Computed values

- rock-salt tin telluride (Fm3̄m): DFT (PBE) shear modulus (Hill average) 27.64 GPa, Young's modulus (Hill average) 67.64 GPa, elastic constant C11 115.1 GPa, elastic constant C12 3.62 GPa, elastic constant C44 16.56 GPa, Poisson's ratio (Hill average) 0.224; vs experimental value: shear modulus = 19.7 GPa (ultrasonic pulse echo), Young's modulus = 51.2 GPa (ultrasonic pulse echo), C11 = 109.3 GPa (cubic, 293 K), C12 = 7.5 GPa (298 K), C44 = 11.33 GPa (rock salt, 300 K), Poisson's ratio = 0.3 (ultrasonic pulse echo)
- Ge₂Si₇C₃ (Cm), As_Ge (4-fold site), sublattice concentration 1/6: r2SCAN meta-GGA lattice constant a 12.93 Å, lattice constant b 3.502 Å, lattice constant c 8.529 Å, mean distance from the doped site to its 4 nearest neighbours 2.368 Å, change in volume per atom 0.201 %
- Ge₃Si₁₃ (Cm), P_Si (site 7 of 13), with 3.85% phosphorus: DFT (PBEsol) lattice constant a 25.20 Å, lattice constant b 3.880 Å, lattice constant c 6.716 Å, mean distance from the doped site to its 4 nearest neighbours 2.351 Å, change in volume per atom -0.779 %
- In₆Al₂N₇As (Cm): r2SCAN meta-GGA density of states within about 0.4 eV of the Fermi level 0.055 states/eV per atom
- SiGeN₂O (P2₁): DFT (PBE) calculated band gap 3.64 eV
- Cu3PdN (Pm-3m): SevenNet-l3i5 (machine-learned potential) volume 11.7 Å³ per atom
- GaAlS₃(010) slab (Cc), 9.6 Å thick film: r2SCAN meta-GGA calculated band gap 2.46 eV
- InGaPAs (P3m1): DFT (PBEsol) lattice constant a 4.056 Å, lattice constant c 6.743 Å, density 5.020 g/cm³, mean distance to the nearest neighbour 2.472 Å, shortest distance between two atoms 2.445 Å